Simulation summary

formula; symmetry; case; method; remark; result
Au8Ge; I4/mmm; -; PET-OMat-S (machine-learned potential); -; "single-crystal elastic constant C11 138.3 GPa; single-crystal elastic constant C12 104.0 GPa; single-crystal elastic constant C13 114.3 GPa; single-crystal elastic constant C33 122.4 GPa; single-crystal elastic constant C44 3.73 GPa"
ZrSn3S7Te; P3m1; neutral Te-on-Sn antisite (site 3 of 3), 36-atom cell; LDA; -; DOS within ~0.4 eV of EF 0.188 states/eV per atom
BaZrWN4; P21/m; -; PET-OMAD-S (machine-learned potential); without LO-TO splitting; highest phonon wavenumber at q = 0 (without LO–TO splitting) 957 cm^-1
Nb3Ni; Pm-3n; -; HSEsol; -; DOS within ~0.4 eV of EF 0.832 states/eV per atom
lanthanum disilicate (La2Si2O7); C2/m; -; GGA-PBEsol; -; frequency of the highest optical mode at Γ in the computed cell 1011 cm^-1
MgZrF6; Fm-3m; Lu substituting for Zr, 1 in 4; GGA-PBEsol; -; ΔE_sub 4.0 eV
Mg3PtPd2Ga3; P-62m; (10-10) face, t_film = 12.0 Å; r²SCAN; doubtful; DOS within ~0.2 eV of EF 0.403 states/eV per atom
YGeBi; Cmcm; -; r²SCAN; -; DOS within ~0.2 eV of EF 0.336 states/eV per atom